First-principles data

crystal & space group & case & theory & longest distance from In to its first shell of neighbours [Å] & strain normal to the (010) plane [%] \\
\hline
Sr$_4$Ni$_3$PdIn$_4$ & Pm & (010) in-plane biaxial strain of -2% & r²SCAN & 2.872 & 2.301 \\